Calculated properties

Task: estimate the r²SCAN+rVV10 result for BaCrTe₃ (#57).
Answer: modulus of the Cr atomic spin moment with SO coupling 3.41 μB and total spin moment M_spin with spin–orbit coupling (SOC) 3.26 μB per formula unit

Q: What does r²SCAN+U+rVV10 give for KFe₂PdI₈ (#2)?
A: The modulus of the Fe atomic spin moment with SO coupling is 3.55 μB and the modulus of the Pd atomic spin moment with SO coupling is 0.39 μB.